Compound	Space group	Case	Method	Remark	Isotropic ¹⁷⁷Hf hyperfine coupling a [MHz]	Axial ¹⁷⁷Hf hyperfine coupling b (A∥ = a + 2b) [MHz]
ordered Hf0.5Zr0.5O2	#7	point defect Cr_Hf, polar orthorhombic phase, Hf and Zr in alternate (001) planes, charge -1, spin 3/2, about C1 symmetry, nucleus: Hf with 7 O at 2.04 to 2.26 Å, 3.43 Å from the atom with the most spin	DD-PBE0 on HSE06 geometries	hardly checked against measurements for such a metal; the isotropic part lacks core polarization	1.93	0.18
m-HfO2	-	La_Hf-W_Hf associate, charge -1, spin 1, about C1 symmetry, nucleus: Hf with 7 O at 1.98 to 2.35 Å, 3.46 Å from the atom with the most spin	HSE06	hardly checked against measurements for such a metal; the isotropic part lacks core polarization	5.12	0.43
zircon-type HfSiO4	-	P_Si-H_i associate, charge -1, spin 1/2, about C1 symmetry, nucleus: Hf with 8 O at 2.09 to 2.33 Å, 3.76 Å from the atom with the most spin	DD-PBE0 on HSE06 geometries	this charge is never the stable one; the isotropic part lacks core polarization	13.8	1.47